First-principles data

CF2 on a TiN(111) slab whose next N layer is fully exchanged for O, coverage 1.08 × 10¹⁴ cm⁻², molecular state
functional: vdW-DF2
remark: an idealized termination
d_min(C_ads-Ti_surf): 2.13 Å